{"formula": "ordered YGa2Sc0.5Al0.5N4", "sg": "P3m1, no. 156", "xc": "PET-MAD-S 1.6 (machine-learned potential)", "elastic constant C44 [GPa]": 9.01, "Γ-point frequency of the computational cell's topmost phonon branch [cm^-1]": 770.5}